Calculated properties

MACE-MPA-0 (machine-learned potential) predicts that MgCuO2 (Cm) has a volume of 12.0 Å³/atom.
optB86b-vdW gives CdI2-type hafnium diselenide (-4.5% biaxial strain in the (0001) plane) (remark: without LO-TO splitting) a highest zone-center phonon frequency of 233 cm-1.